When the (010) facet of SrRh2B2 (space group Fddd) (9.3 Å thin film) is calculated with vdW-DF3-opt1, the vacuum work function is 4.02 eV. When the (11-20) surface of Ba2Pt6AlP (space group R-3m) (9.8 Å film) is calculated with HSE06, the vacuum work function is 4.17 eV. We ran r2SCAN on a slab cut parallel to the (0001) plane of Mg2CuAl (ca. 13 Å thick, in the ordered crystal's own setting, outermost Mg sites occupied by Zn) and found that its vacuum work function is 4.03 eV. We ran r²SCAN+D3(BJ)+SOC on the (11-20) facet of TiNb2N3 (space group P-6m2) (8.7 Å thin film) and found that its vacuum work function is 4.03 eV. When the (10-10) facet of Sc2SbS (space group R-3m) (9.9 Å thin film) is calculated with r²SCAN+rVV10+SOC, the vacuum work function is 3.96 eV. We ran LDA on the (001) facet of Ti2Mo (space group I4/mmm) (14.1 Å thin film) and found that its vacuum work function is 3.67 eV. When the (100) surface of HfTi2Ga2 (space group P4/mbm) (14.4 Å film) is calculated with rev-vdW-DF2, the vacuum work function is 4.15 eV. We ran PBEsol on a (111) film of VRu3 (about 9 Å thick, with Ir for the outermost Ru) and found that its vacuum work function is 5.13 eV. When the (0001) facet of Ti6Al2O (space group P-3m1) (9.3 Å thin film) is calculated with HSE06, the vacuum work function is 4.53 eV. When the (110) facet of full-Heusler VCo2Ga (8.0 Å thin film) is calculated with r2SCAN (remark: doubtful), the vacuum work function is 4.74 eV. When the (001) facet of ZrCoGa2 (space group Cmcm) (9.5 Å thin film) is calculated with HSE06, the vacuum work function is 4.16 eV. When the (100) facet of NiAg2Zn5 (space group I4/mmm) (4.0 Å thin film) is calculated with r2SCAN, the vacuum work function is 4.17 eV. We ran r2SCAN on the (10-10) surface of Sc4RhPd2Ag (space group R-3m) (5.3 Å film) and found that its vacuum work function is 3.38 eV. When the (010) facet of TiV4Cr (space group C2/m) (4.1 Å thin film) is calculated with HSE06, the vacuum work function is 4.45 eV. We ran r2SCAN on the (100) facet of Mg4Zr5 (space group I4/mmm) (4.7 Å thin film) and found that its vacuum work function is 3.40 eV. When the (110) facet of AuAgIn (space group I4mm) (9.0 Å thin film) is calculated with r2SCAN, the vacuum work function is 4.31 eV. When the (0001) facet of Sr2Ca2Zn3 (space group R-3m) (8.8 Å thin film) is calculated with PBEsol, the vacuum work function is 2.41 eV. When a slab cut parallel to the (10-10) plane of Ni6Zn2Ge (ca. 12 Å thick, in the ordered crystal's own setting, outermost Ni sites occupied by Pt) is calculated with r2SCAN, the vacuum work function is 5.08 eV. We ran LDA on the (010) facet of Ca2Cu2Sn (space group C2/c) (11.2 Å thin film) and found that its vacuum work function is 3.50 eV. We ran rev-vdW-DF2 on the (110) facet of TiNbWAl (space group P4mm) (9.2 Å thin film) and found that its vacuum work function is 4.88 eV. When the (100) facet of ZrMn2P2 (space group I4/mmm) (7.6 Å thin film) is calculated with r2SCAN (remark: doubtful), the vacuum work function is 4.49 eV. When a slab cut parallel to the (001) plane of Cu3Sn (≈10 Å thick, Sn → In substitution at the outermost Sn sites) is calculated with PBEsol, the vacuum work function is 4.40 eV. When a slab cut parallel to the (001) plane of Ti3SiC (ca. 12 Å thick, in the ordered crystal's own setting, outermost Ti sites occupied by Nb) is calculated with r2SCAN, the vacuum work function is 4.01 eV. We ran optB88-vdW on the (100) facet of InGa3 (space group I4/mmm) (6.1 Å thin film) and found that its vacuum work function is 4.13 eV.